Ag2MoO4 (space group Fd-3m) | r²SCAN+rVV10 | net moment 0.0 μB per atom
SrHgO₂ (space group #166) | HSEsol | net moment 0.0 μB per atom
Li3CuF6 (space group R3) | DFT-r2SCAN (remark: the magnetic order is undecided) | net moment 0.2 μB per atom
Rb₂BaPt₂Te₄ (space group #71) | r²SCAN+rVV10 | net moment 0.0 μB per atom
CsLi₂FeF₆ (space group #44) | r²SCAN+U | net moment 0.0 μB per atom
RuRhSiAs (space group Pmn21) | DFT-PBEsol | net moment 0.0 μB per atom
KScV₃O₅ (space group #10) | r²SCAN+U | net moment 0.0 μB per atom
KFeF₄ (space group #63) | r²SCAN+rVV10 | net moment 0.0 μB per atom
Ba₂(O₂)F₂ (space group #109) | DFT-r2SCAN | net moment 0.0 μB per atom
Ba₃AlSb₃ (space group #64) | r²SCAN+rVV10 | net moment 0.0 μB per atom
Zr3B4S (space group R-3m) | DFT-PBE | net moment 0.0 μB per atom
Sr₂Ge₅N₈ (space group #1) | DFT-r2SCAN | net moment 0.0 μB per atom